First-principles data

| Formula | System | Method | Portion of the band attributable to the stated motion [%] |
|---|---|---|---|
| α-cristobalite SiO₂(101) surface with 4.9 single silanol groups per nm² | band of the torsion of OH bonded to Si (one mode per cell) at the reacting site before the step Hf-O-H* + AlMe3 → Hf-O-AlMe2* + CH4 (earlier: HfCl4 binds at O-H and loses Cl as HCl, then H2O replaces the grafted group's Cl with OH, releasing HCl (three times)), simulation cell of 1.6 nm² | r2SCAN+rVV10 | 76 |